First-principles data

HfZrN2 (space group P-6m2) by PBEsol → density of states within about 0.2 eV of the Fermi level 0.264 states/eV per atom
Mo$_3$W (space group R-3m) by PBEsol → density of states within about 0.2 eV of the Fermi level 0.584 states/eV per atom, mean Fermi velocity 7.406 10⁵ m/s
NbS$_4$W (space group Cm) by vdW-DF-cx → density of states within about 0.2 eV of the Fermi level 0.459 states/eV per atom
Ge$_2$Si$_2$TiZr (space group C2) by r2SCAN → density of states within about 0.2 eV of the Fermi level 0.320 states/eV per atom
InLuNi$_2$Y(010) (space group Amm2), 7.7 Å film by PBEsol → density of states within about 0.2 eV of the Fermi level 0.784 states/eV per atom
CoNi$_2$Si$_6$(100) (space group Immm), 3.8 Å film by LDA (remark: doubtful) → density of states within about 0.2 eV of the Fermi level 0.325 states/eV per atom
AsFe$_2$I (space group P4mm), two-dimensional crystal, 1 layer by PBE+rVV10L → density of states within about 0.2 eV of the Fermi level 0.626 states/eV per atom, spin polarisation near the Fermi level 7.36 %, largest spin moment on one atom 2.446 μB
RuB2 (space group Pmmn), (100) surface, 14.2 Å film by PBEsol → density of states within about 0.2 eV of the Fermi level 0.262 states/eV per atom
HfSiTa(110) (space group Fmmm), 8.9 Å film by WC → density of states within about 0.2 eV of the Fermi level 0.758 states/eV per atom
Ag$_2$Th(11-20) (space group P6/mmm), 7.2 Å film by r2SCAN → density of states within about 0.2 eV of the Fermi level 1.083 states/eV per atom
LaPd2Ge2 (space group I4/mmm), (100) surface, 8.8 Å film by WC → density of states within about 0.2 eV of the Fermi level 0.643 states/eV per atom
rock-salt VC (space group Fm-3m), (001) surface, 10.3 Å film by PBEsol → density of states within about 0.2 eV of the Fermi level 0.553 states/eV per atom
CsCl-type LiAg (space group Pm-3m), (110) surface, 6.7 Å film by r2SCAN → density of states within about 0.2 eV of the Fermi level 0.276 states/eV per atom
HfTe2 (space group P-3m1), sheet, 3 layers by LDA → density of states within about 0.2 eV of the Fermi level 0.294 states/eV per atom
B1 zirconium(III) nitride(001), 6.8 Å film by r2SCAN → density of states within about 0.2 eV of the Fermi level 0.318 states/eV per atom
Ni2GeSi (space group Pmn21) by PBE → density of states within about 0.2 eV of the Fermi level 0.309 states/eV per atom
GeSiCSn (space group P3m1), (11-20) surface, 5.6 Å film by PBE → density of states within about 0.2 eV of the Fermi level 0.344 states/eV per atom
WC-type chromium monocarbide(11-20), 5.3 Å film by optB88-vdW (remark: doubtful) → density of states within about 0.2 eV of the Fermi level 0.733 states/eV per atom
MgAg (space group R-3m), (11-20) surface, 4.5 Å film by BLYP → density of states within about 0.2 eV of the Fermi level 0.388 states/eV per atom
PtSi$_2$Zr(100) (space group Pmn2$_1$), 6.1 Å film by PBE → density of states within about 0.2 eV of the Fermi level 0.507 states/eV per atom
MoN$_2$Ti$_3$(010) (space group Imm2), 4.1 Å film by r2SCAN → density of states within about 0.2 eV of the Fermi level 0.909 states/eV per atom
YTaC2 (space group R-3m) by PBE → density of states within about 0.2 eV of the Fermi level 0.164 states/eV per atom
CoSn2 (space group I4/mcm), (101) surface, 4.1 Å film by PBE → density of states within about 0.2 eV of the Fermi level 1.030 states/eV per atom
CoCuPt$_2$(110) (space group Pmmm), 4.3 Å film by PBEsol → density of states within about 0.2 eV of the Fermi level 1.134 states/eV per atom, largest spin moment on one atom 2.076 μB
Al$_2$CHf$_6$N(110) (space group C2/m), 12.7 Å film by revPBE → density of states within about 0.2 eV of the Fermi level 0.728 states/eV per atom
dimolybdenum nitride(10-11) (space group R-3m), 12.2 Å film by PBEsol → density of states within about 0.2 eV of the Fermi level 0.612 states/eV per atom
nickel monosilicide, thin (001)-oriented layer, about 9 Å thick, with Ir for the outermost Ni by LDA → density of states within about 0.2 eV of the Fermi level 0.428 states/eV per atom
FeMo$_2$(11-20) (space group P-3m1), 6.5 Å film by PW91 → density of states within about 0.2 eV of the Fermi level 0.968 states/eV per atom, spin polarisation near the Fermi level -16.52 %, largest spin moment on one atom 2.646 μB
PdPt (space group P4/nmm) by r2SCAN → density of states within about 0.2 eV of the Fermi level 1.770 states/eV per atom
InNi$_2$Sb (space group Pmn2$_1$) by PBE → density of states within about 0.2 eV of the Fermi level 0.382 states/eV per atom
Ti2ZrCN2 (space group I4/mmm), (110) surface, 6.6 Å film by r2SCAN → density of states within about 0.2 eV of the Fermi level 0.274 states/eV per atom
SiSn (space group Pmma) by PBEsol → density of states within about 0.2 eV of the Fermi level 0.151 states/eV per atom